* Cu(111) (clean surface), tetrakis(dimethylamido)hafnium adsorbed on a full inhibitor layer of 3-hexyne (bound by hexyne → C6H9* + ½ H2; 2.7 per nm²), less one molecule per cell,, 1.48 nm² cell: r²SCAN+rVV10 minimum interatomic distance between H of the adsorbed molecule and Cu of the substrate surface 2.39 angstrom, height of the precursor's Hf relative to the undisturbed layer's topmost non-H atom 2.4 angstrom, total Bader charge of the adsorbed molecule -0.01 e
* reaction (MeCp)* → cyclo[C(CH2)CHCHCHCH]* + H* on Al/Sc-terminated Al3Sc(111): RPBE//rev-vdW-DF2 (remark: not checked against measurements) reaction energy for separately adsorbed reactants and products 0.29 eV
* Ba/Ta co-substituted ZrO2 (monoclinic, P21/c) with cation fractions of 3.12% and 6.25%, respectively, stress-free, one quasi-random Zr29Ta2BaO64 cell: LDA εr^S (static, mean) 20.6, lowest principal low-frequency permittivity at constant strain, electronic plus ionic 16.5, intermediate principal clamped static permittivity ε^S 21.7, ε_max^S (static, largest principal value) 23.5
* reaction Ru(acac)2(CO)2(g) + 8 AlH3(N(CH3)3)(g) → RuAl6(s) + 2 AlH2(acac)(g) + 8 N(CH3)3(g) + 2 CO(g) + 10 H2(g), acac: acetylacetonate: r²SCAN+rVV10//rev-vdW-DF2 (remark: this method missed its lab check, putting depositions too far uphill) ΔE_rxn (electronic) -2.33 eV, ΔG_rxn (200 °C, each gas at 1 bar) -10.82 eV, ΔG_rxn (300 °C, each gas at 1 bar) -12.44 eV, ΔG_rxn (400 °C, each gas at 1 bar) -14.08 eV
* one In atom on free-standing nanoporous graphene with a F-terminated one-ring pore (6 C atoms removed, 6 rim atoms each bonded to one F): r²SCAN+rVV10 (remark: this method missed its lab check; may not be converged) transition-state energy relative to the isolated atom, for passage through the sheet -0.47 eV, saddle-point energy for In permeation through the sheet, relative to bulk In 2.18 eV, ETS for penetration vs. adatom on the pristine sheet 0.47 eV
* Ru(c-CH2CHCHCHCHCH)(C6H6)* → Ru(C6H6)* + c-CH2CHCHCHCHCH* on Ru(10-11): RPBE//rev-vdW-DF2 intrinsic activation energy of the surface step, from the adsorbed reactant 0.36 eV
* amorphous gallium zinc oxide (1:5 Ga:Zn) with one O replaced by F, at an O site originally bonded to Zn at 1.88 Å, Zn at 1.90 Å, Ga at 1.98 Å, Fermi level at the conduction band minimum, against ½F2 and ½O2: HISS (remark: a learned potential made the glass; not checked against measurements; one site in one model) defect formation energy, q = +1 -1.02 eV, defect formation energy, q = -1 0.43 eV
* IrAl(110) (CsCl prototype) with randomly placed, subsequently annealed O atoms at an areal density of 7.9 per nm², mean of 2 samples, 101 Å² surface cell: r²SCAN + Boltzmann transport (remark: this method missed its lab check on pure metals; a wider cell would probably scatter more) fraction of drift momentum lost in surface scattering, 1 - p (0 if specular) 0.435, one surface's contribution to (ρ − ρ0)d in a thick film, averaged over all current directions 18.89 μΩ cm nm, (ρ − ρ_bulk)·d per surface of a thick film, current parallel to [001] 12.30 μΩ cm nm, (ρ − ρ_bulk)·d per surface of a thick film, current parallel to [1-10] 25.25 μΩ cm nm
* amorphous In-Ga-Zn oxide (In:Ga:Zn = 2:1:1), In atom (bonded to 5 O at 2.11 to 2.24 Å) (the higher in coupling of 2 such), defect-free, quenched sample 2: r²SCAN (remark: such values missed their lab check, which had only other elements; a learned potential made the glass) C_Q (e²qQ/h) of ¹¹⁵In 231 MHz, EFG tensor asymmetry 0.36
* Cr on S's site in free-standing monolayer 2H-WS2: r²SCAN+rVV10 (remark: such values missed their lab check) (1+/0) donor level above the valence band 0.35 eV, donor ionization energy (1+/0) 1.63 eV, defect level ε(+1/0) with respect to the vacuum level -5.61 eV, acceptor ionization energy (0/1−) 1.45 eV, (0/1−) acceptor level below the conduction band 0.52 eV, defect level ε(0/-1) with respect to the vacuum level -4.50 eV
* HfO2 with the monoclinic P21/c structure, Sc acceptors on 6.25% of the cation sublattice, O-site vacancies (1.56%) providing charge compensation, clamped to the polar phase's (111) plane at -1% biaxial strain, in its own lowest orientation, one quasi-random Hf30Sc2O63 cell: r²SCAN+rVV10 (remark: not checked against measurements; the monoclinic phase is strongly distorted) pseudocubic short-axis length 5.037 angstrom, bpc (apc ≤ bpc ≤ cpc) 5.148 angstrom, max(apc, bpc, cpc) 5.347 angstrom
* the aqueous oxidation of the Ge-Sn bond of GeH3-SnH3 (a cluster model of GeSn) by HO2⁻, 3 further explicit waters, etchant at 1 mol/L, one-step oxidation: LC-ωPBE-D3(BJ)/SMD//B3LYP-D4 (remark: this method missed its lab check) reactant-complex free energy at 25 °C, referenced to the free reactants 16.5 kJ mol⁻¹, Gibbs energy of the transition state relative to the separated reactants (Ge-O forms, Sn-O forms, Ge-Sn breaks, O-O breaks and H transfer, 25 °C) 134.0 kJ/mol, relative Gibbs energy of the post-reaction complex (25 °C, separated reactants as zero) -323.3 kJ mol⁻¹
* H-terminated Ge(100)-(2×1) with one H per dimer atom, reaction Ge-H* + SiCl4 → Ge-SiCl3* + HCl (ligand exchange on a hydrogen-ended surface), 1.28 nm² cell: r²SCAN+rVV10 ZPE contribution to the surface reaction barrier Ea, referenced to the adsorbed reactant -0.08 eV, zero-point energy correction to the transition-state energy relative to the separated reactants -0.06 eV, ΔZPE_ads before reaction 0.02 eV, change in zero-point energy from the separated reactants to the separated products -0.04 eV
* zinc-blende GaP (space group F-43m), Co on Ga's site, charge -1, 3 unpaired electrons, no free-carrier scattering, 1e20 defects/cm³: HSE06 (partly with r²SCAN force constants) + T-matrix and Boltzmann transport (remark: the same calculation in r2SCAN missed its lab check on dopants that give free carriers; the defect's scattering is probably a little low; leaves out scattering by the defect's spin or reorientation; the change in the bonds probably reaches beyond the atoms calculated) κph at T = 200 K 138 W/(m K), κph at T = 400 K 66.8 W/(m K), κph at T = 600 K 42.4 W/(m K)
* YAu2Si2 (space group I4/mmm): LAK (remark: not checked against measurements) combined area of the spin-up and spin-down Fermi surfaces 17.3 Å⁻², vF (Fermi-surface average) 8.90 ×10⁵ m/s, g(EF), electronic density of states per atom at the Fermi level 0.242 states/(eV atom)
* amorphous HfO2 on amorphous In2O3, O atom (bonded to 3 In at 2.05 to 2.16 Å; 2.5 Å from the defect's centre; 2.7 Å into the amorphous In2O3 from the interface) at an O vacancy with added NH (charge +2; 1.3 Å into the amorphous In2O3 from the interface) in a stack: r²SCAN ΔSCF on HSE06 geometries (remark: atoms' shifts narrowly missed their lab check; one small model of the interface; includes a wider rearrangement of the stack) O 1s binding energy shift relative to the average inside the defect-free amorphous In2O3 0.04 eV